Q: What does DFT (r2SCAN) give for rhombohedral BiTaTe4 in R-3m (remark: doubtful: it includes the strain energy of another functional's geometry)?
A: The formation energy is -0.13 eV/atom.

Task: estimate the DFT-PBEsol result for double perovskite Ba2ScNbO6.
Answer: formation energy -3.24 eV/atom